{"compound": "In2Te2S", "space_group": "C2/m", "method": "r2SCAN+rVV10 shifted to the HSE06 gap", "long-wavelength refractive index": 2.64, "electronic part of the relative permittivity (εel)": 6.96, "refractive index at 589 nm": 3.00, "optical birefringence (λ → ∞)": 0.051, "birefringence at 589 nm": 0.248, "optical absorption edge at 1 μm⁻¹ (direct transitions only) [eV]": 2.23}
{"compound": "PbCl2-type barium bromide chloride", "space_group": "Pnma", "method": "r2SCAN+rVV10 shifted to the HSE06 gap", "long-wavelength refractive index": 1.84, "electronic part of the relative permittivity (εel)": 3.38, "refractive index at 589 nm": 1.87, "optical birefringence (λ → ∞)": 0.007, "birefringence at 589 nm": 0.008, "Abbe no.": 39}